First-principles data

Q: What does PBEsol give for substitutional cadmium on the bismuth site in bismuth oxyselenide (I4/mmm, tetragonal) (substitution level 1/10) (remark: doubtful)?
A: The total spin magnetic moment of the cell is 0.997 μB.